{"compound": "monoclinic ZrO2", "space_group": "P21/c", "system": "La on Zr's site next to Nb on Zr's site, charge -1, spin 1/2, about C1 symmetry, nucleus: Nb with 7 O at 1.98 to 2.29 Å, part of the defect and with the most spin", "method": "HSE06 hybrid DFT", "remark": "transition-metal guests' couplings missed their lab check; much of the isotropic part may be the PAW potential's error; the PAW potential put a test molecule's isotropic part far off; the orbital term is left out, and may be large", "⁹³Nb principal hyperfine coupling constant of smallest magnitude [MHz]": -89.5, "principal component of A(⁹³Nb) with the second-largest absolute value [MHz]": -221, "⁹³Nb principal hyperfine coupling constant of largest magnitude [MHz]": -448, "A_iso,core(⁹³Nb) [MHz]": -47.8}